DFT results

monoclinic Ge₃SiO₈ in C2 by GW (G₀W₀@PBE) => calculated bandgap 6.73 eV
silicon phosphide (SiP), nanosheet, in-plane ε_xx = ε_yy = -2% by DFT-r2SCAN => mean nearest-neighbor separation 2.246 angstrom, thickness t measured between outermost atomic centres 4.753 angstrom, shortest bond length from Si to its first coordination sphere 2.244 angstrom, distance from Si to its farthest first-shell neighbor 2.353 angstrom